DFT results

1. Sr4Ca5MgTe10 (R-3m), gap: G0W0, wavelength: 248, period: 100, width: 30, height: 150: r²SCAN with the gap of G₀W₀@r²SCAN, with independent particles refractive index n of the film at 248 nm 3.22, extinction coefficient κ of the film at a wavelength of 248 nm 1.12
2. Cu4Si2SeS5 (P1), gap: own, wavelength: 248, period: 100, width: 30, height: 150: r²SCAN, with independent particles refractive index n of the film at 248 nm 2.28, extinction coefficient κ of the film at a wavelength of 248 nm 1.34
3. Sc4ZrAu5 (P4/m), gap: HSE06, wavelength: 248, period: 100, width: 30, height: 150: r²SCAN, with independent particles refractive index n of the film at 248 nm 2.40, extinction coefficient κ of the film at a wavelength of 248 nm 1.56
4. SrBi4Ta2O11Te (Pmc21), gap: HSE06, wavelength: 248, period: 100, width: 30, height: 150: r²SCAN with the gap of HSE06, with independent particles refractive index n of the film at 248 nm 2.76, extinction coefficient κ of the film at a wavelength of 248 nm 1.59
5. Ag2MgIn4Te4Se4 (P-42m), gap: HSE06, wavelength: 248, period: 100, width: 30, height: 150: r²SCAN+D4 with the gap of HSE06, with independent particles refractive index n of the film at 248 nm 2.89, extinction coefficient κ of the film at a wavelength of 248 nm 1.48
6. LiZnTiVN4 (Pc), gap: HSE06, wavelength: 248, period: 100, width: 30, height: 135: r²SCAN with the gap of HSE06, with independent particles refractive index n of the film at 248 nm 2.76, extinction coefficient κ of the film at a wavelength of 248 nm 1.60
7. TaV3O10 (P1), gap: G0W0, wavelength: 248, period: 100, width: 30, height: 150: r²SCAN+U with the gap of G₀W₀@r²SCAN, with independent particles refractive index n of the film at 248 nm 2.70, extinction coefficient κ of the film at a wavelength of 248 nm 1.70
8. CsGaTe2 (C2/c), gap: HSE06, wavelength: 248, period: 100, width: 30, height: 150: r²SCAN with the gap of HSE06, with independent particles refractive index n of the film at 248 nm 2.84, extinction coefficient κ of the film at a wavelength of 248 nm 1.43
9. Co3RuB5 (I41/amd), gap: HSE06, wavelength: 248, period: 100, width: 30, height: 150: r²SCAN, with independent particles refractive index n of the film at 248 nm 2.54, extinction coefficient κ of the film at a wavelength of 248 nm 1.82
10. Bi6O6TeCl4 (I4/mmm), gap: G0W0, wavelength: 248, period: 100, width: 30, height: 150: r²SCAN with the gap of G₀W₀@r²SCAN, with independent particles refractive index n of the film at 248 nm 3.00, extinction coefficient κ of the film at a wavelength of 248 nm 1.42